Computed values

beta-gallium(III) oxide (No. 12), H_i-Sn_Ga pair, charge 0, on the Ga site with 6 O at 1.94 to 2.07 Å, atom: Ga with 1 H at 1.70 Å and 4 O at 1.88 to 1.90 Å, 1.7 Å from the defect by HSE06 ΔSCF on r2SCAN geometries (remark: such values missed their lab check, which had only other elements) -> Ga 2p XPS chemical shift vs. the equivalent site in the defect-free crystal -0.53 eV, Ga 2p core-level binding energy shift relative to the average over Ga sites in the perfect crystal -0.49 eV